DFT results

PBEsol ΔSCF on r2SCAN+rVV10 geometries gives an O atom (bonded to C and Hf, and to Ru of the surface; one of 3 alike) of intact adsorbed Hf(OtBu)4 on bare Ru(0001) (coverage 0.63 per nm²) (remark: its lab check passed, but had no case like this) a core-level O 1s binding energy (from the Fermi level, calibrated to one measured line) of 531.02 eV.
PBEsol ΔSCF on r2SCAN+rVV10 geometries predicts that an O atom (bonded to H and C, and to Al of the surface; donating an H bond to F) of intact adsorbed acetic acid on AlN(0001), with three F for every four top Al atoms (coverage 1.00 per nm²) (remark: its lab check passed, but had no case like this; the slab has an unscreened polarization field; the slab's own field lowers the top's lines by roughly 0.55 eV against the substrate's; a bond of the surface opens) has a core-level O 1s binding energy (from the vacuum level of the adsorbate-free surface, calibrated to one measured line) of 541.20 eV.
r2SCAN ΔSCF on r2SCAN+rVV10 geometries predicts that a surface O atom (bonded to Si, and to Mo of the adsorbate; 0.5 Å below the adsorbate-free surface's top heavy atom; one of 2 alike) beside the adsorbed product of the step O-H* + (O)2MoCl3* → (O)3MoCl2* + HCl (earlier: MoCl5 binds at O-H and loses Cl as HCl, then the grafted group loses Cl as HCl to another O-H) on OH-terminated amorphous SiO2 (4.1 OH nm⁻²) (θ = 0.69 nm⁻²) (remark: its lab check passed, but had no case like this; one small patch, and a learned potential made the glass; the surface is metastable, as it has a lower form; the product may have lower forms) has a core-level O 1s binding energy (from the vacuum level of the adsorbate-free surface, calibrated to one measured line) of 537.69 eV, a core-level O 1s binding-energy shift (relative to the substrate's own line) of -0.52 eV, an initial-state part of the O 1s shift (relative to the substrate's own line) of 0.59 eV and a final-state (screening) part of the O 1s shift (relative to the substrate's own line) of -1.11 eV.
PBEsol ΔSCF on r2SCAN+rVV10 geometries predicts that a surface O atom (bonded to H and Zn, and to Zr of the adsorbate; donating an H bond to O; level with the adsorbate-free surface's top heavy atom) beside the adsorbed product of the step O-H* + Zr(NMe2)4 → O-Zr(NMe2)3* + HNMe2 on hydroxylated w-ZnO(10-10), 3.0 OH_t + 3.0 OH_b + 3.0 H2O per nm² (θ = 0.75 nm⁻²) (remark: its lab check passed, but had no case like this; the product may have lower forms) has a core-level O 1s binding energy (from the vacuum level of the adsorbate-free surface, calibrated to one measured line) of 535.47 eV and a core-level O 1s binding-energy shift (relative to the substrate's own line) of 0.43 eV.